{"compound": "ZrCuGaAl", "space_group": "Pmmm", "method": "DFT-PBEsol", "mean density of states in a window of roughly ±0.2 eV centred on EF [states/eV per atom]": 0.368, "Fermi velocity averaged over the Fermi surface [10⁵ m/s]": 5.690, "Hill-averaged shear modulus GH [GPa]": 75.01, "Young's modulus (Voigt–Reuss–Hill average) [GPa]": 186.9, "VRH Poisson's ratio": 0.246, "longitudinal wave speed cL in a polycrystal [km s⁻¹]": 5.804}
{"compound": "SrSiO3", "space_group": "Pm-3m", "system": "at 15 GPa", "method": "DFT-r2SCAN", "lattice parameter a [Å]": 3.588, "density [g/cc]": 5.885, "avg. NN distance rNN [Å]": 1.943, "minimum first-shell distance around Sr [Å]": 2.537, "distance from Sr to its farthest first-shell neighbor [Å]": 2.537, "volumetric change [%]": -5.613, "measured": "SrSiO3 (monoclinic, C2/c) at ambient pressure: density = 3.65 g/cm³"}